gaseous AuCl(N2)⁺, doublet, cation of: chloro(dinitrogen)gold | ωB97X-D3(BJ) | interatomic distance d(Au-Cl) 2.211 Å | central atom–ligand distance d(Au–N) 2.077 Å | chlorine–gold–nitrogen angle 180 deg
gaseous AuCl(PH3) | PBE0-D3(BJ) | interatomic distance between the central gold atom and the chlorine atom of the ligand 2.249 Å | interatomic distance between the central gold atom and the phosphorus atom of the ligand 2.207 Å | central Au atomic charge from intrinsic atomic orbitals 0.34 e | Bader partial charge on the Au centre 0.12 e
gaseous AuCl(NH3), name: amminechlorogold | ωB97X-D3(BJ) | interatomic distance d(Au-Cl) 2.240 Å | interatomic distance d(Au-N) 2.097 Å | chlorine–gold–nitrogen angle 180 deg